{"compound": "θ-Al2Cu", "system": "+2.4% biaxial strain in the (100) plane", "method": "SevenNet-0 (machine-learned potential)", "ΔE vs. the undeformed cell [meV per atom]": 2.626, "half-trace of the in-plane stress tensor (compression negative) [GPa]": 1.083}
{"compound": "Mg2ZnSe2Te", "space_group": "I-4m2, #119", "system": "+3.38% shear strain between [100] and [001]", "method": "PET-MAD-S 1.6 (machine-learned potential)", "ΔE vs. the undeformed cell [meV per atom]": 2.740, "shear component of the stress tensor [GPa]": 0.879}
{"compound": "Cs2KRbMg2Cd2Sb4", "space_group": "Fmm2, #42", "system": "+1.2% uniaxial strain along [100]", "method": "PBEsol", "ΔE vs. the undeformed cell [meV per atom]": 0.661, "uniaxial stress σ (positive in tension) [GPa]": 0.514}
{"compound": "Ba2Cu4Sn3Bi", "space_group": "P-4m2, #115", "system": "+2% biaxial strain in the (100) plane", "method": "PBEsol", "ΔE vs. the undeformed cell [meV per atom]": 5.624, "half-trace of the in-plane stress tensor (compression negative) [GPa]": 1.903}